Simulation summary

Al₄Ga₂P₃Sb₃ (P4̄m2, tetragonal), P4̄m2-type order, 44% pairs of dissimilar atoms | r²SCAN | total energy with respect to the P4̄m2 configuration with 22% unlike-atom pairs 0.727 meV atom⁻¹
Hg₃S₂Se (P4̄m2, tetragonal), P4̄m2-type order, 44% pairs of dissimilar atoms | HSE (remark: doubtful: it includes the strain energy of another functional's geometry) | total energy with respect to the P4̄m2 configuration with 22% unlike-atom pairs 0.666 meV atom⁻¹